First-principles data

Task: estimate the HSE06 result for Cd$_8$Mg$_2$S$_6$Se$_3$Te in Pm.
Answer: alloy formation enthalpy from the R3m parent compounds MgCd$_4$S$_3$Se$_2$ and MgCd$_4$S$_3$Te$_2$ 4.740 meV/atom

Q: What does HSE06 give for Cd$_8$Mg$_2$S$_6$SeTe$_3$ in Pm?
A: The alloy formation enthalpy from the R3m parent compounds MgCd$_4$S$_3$Se$_2$ and MgCd$_4$S$_3$Te$_2$ is 5.239 meV/atom.